DFT results

wurtzite gallium nitride (P63mc), pair made of substitutional Fe on the Ga site and a Ga vacancy, charge -3, spin 5/2, about C1 symmetry, nucleus: N with 3 Ga at 1.91 to 1.94 Å and 1 Fe at 2.03 Å, 2.03 Å from the atom with the most spin by DD-PBE0 on HSE06 geometries → isotropic part of the nitrogen-14 hyperfine tensor 6.21 MHz, nitrogen-14 anisotropic hyperfine parameter (A∥ − a)/2 1.04 MHz, C_Q(¹⁴N) -0.98 MHz, Voronoi spin population of the atom 0.133 electrons
β-silicon nitride (P63/m), substitutional Pt on the Si site, charge -3, spin 1/2, about C1 symmetry, nucleus: N with 3 Si at 1.70 to 1.82 Å, 3.02 Å from the atom with the most spin by r2SCAN on HSE06 geometries (remark: in a test radical the isotropic part was over 25% off the all-electron value) → isotropic part of the nitrogen-14 hyperfine tensor 3.86 MHz, nitrogen-14 anisotropic hyperfine parameter (A∥ − a)/2 0.63 MHz